DFT results

Ba3AuAg3 (001) in No. 12, t_film = 15.9 Å by rMS-RPBEl => work function φ 2.2 eV
Ag4TiSe4 in No. 121, Hf_Ti center, 1 out of 4 by HSE06 => calculated maximum gap around the Fermi energy 1.800 eV, calculated ε(lowest unoccupied) − ε(highest occupied) 1.800 eV
Hg2TeBr3 in No. 14, V_Te (q = 0) center, 24-atom supercell, elemental reference states by optB88-vdW => E_f 1.3 eV
Sc2Hf2N3 in C2/m, (001) surface, 10.8 Å film by PBEsol => work function φ 3.1 eV
CuAuAg7 in No. 149 by PBEsol => electronic density of states near the Fermi level (within about 0.4 eV) 0.251 states/eV per atom, shear modulus (VRH average) 33.32 GPa, Hill-averaged Young's modulus 92.05 GPa, maximum phonon frequency at Γ (simulation cell) 169.7 1/cm, ΔH_mix relative to Au2Ag7 (P-31m) and Cu2Ag7 (P-31m) -6.811 meV/atom, ν_VRH 0.381
BaSrSi4 in P2/m by PET-MAD-S 1.6 (machine-learned potential) => incompressibility 52 GPa
α-TeO2 in P41212, H substituting for O, 1 in 16 by PBEsol => substitutional energy 3.3 eV
MnWO4 in Cmcm, neutral O interstitial, 36-atom cell, from the pure elements by PBEsol (remark: not the ground state) => E_f -1.6 eV
CaGa4O7 in C2/c, As substituting for O (site 3 of 4), 1 in 14 by HSE06 => calculated maximum gap around the Fermi energy 2.014 eV, calculated ε(lowest unoccupied) − ε(highest occupied) 2.014 eV, total magnetization of the cell 1 Bohr magnetons, max. atomic spin moment m_s 0.402 Bohr magnetons
Mg3TaIr4 in P4/mmm, Pt substituting for Ir, 1 in 16 by OFR2 => electronic density of states near the Fermi level (within about 0.4 eV) 0.230 states/eV per atom
ZnGeSn2O6 in No. 146, Al_Zn center, 1 out of 4 by HSE06 => calculated ε(lowest unoccupied) − ε(highest occupied) 0.000 eV
SrPdSb (11-20) in No. 194, t_film = 11.2 Å by HSE06 => electronic density of states near the Fermi level (within about 0.4 eV) 0.643 states/eV per atom
SnGe5 in No. 8, In_Sn center, 1 out of 6 by r²SCAN+D3(BJ) (remark: doubtful: it includes the strain energy of another functional's geometry) => substitutional energy 0.1 eV
RhNiAl2 in No. 123, Al_Ni (q = 0) center (next to 8 Al, 1 Ni and 5 Rh), 24-atom supercell, elemental reference states by PBEsol => E_f 1.5 eV
elpasolite-type K2LiFeF6 in Fm-3m by TASK => calculated maximum gap around the Fermi energy 3.410 eV, calculated ε(lowest unoccupied) − ε(highest occupied) 3.410 eV
Hf2Ti4In3 (100) in No. 12, t_film = 13.8 Å by vdW-DF-cx => electronic density of states near the Fermi level (within about 0.2 eV) 1.000 states/eV per atom
YbPtGe in Pnma, (010) surface, 8.7 Å film by PBEsol => work function φ 4.0 eV
ordered Zn0.3Cd0.5Hg0.2Se0.2Te0.8 in No. 6 by PBEsol => ΔH_mix relative to Cd4HgSeTe4 (R3m) and Zn4HgSeTe4 (R3m) 9.994 meV/atom
V6PtGa in Pm-3, Zn substituting for Ga, 1 in 4 by HSE06 => substitutional energy 1.1 eV
Ca2Al3 (100) in No. 43, t_film = 12.7 Å by LDA => electronic density of states near the Fermi level (within about 0.2 eV) 0.671 states/eV per atom
Mg4NiCu2 (0001) in No. 166, t_film = 21.0 Å by HISS => work function φ 3.4 eV
ZrNbO4F in No. 17, Cl_O center (next to 1 Nb), 1 out of 16 by LDA (remark: doubtful) => calculated maximum gap around the Fermi energy 2.426 eV
Sr3Al2Sn2 (100) in No. 71, t_film = 8.9 Å by r²SCAN => surface energy σ 0.9 J/m^2
SnGe4S2Se3 in R3m, neutral Ge vacancy (site 2 of 4), 40-atom cell, from the pure elements by HSE06 (remark: doubtful: it includes the strain energy of another functional's geometry) => E_f -0.1 eV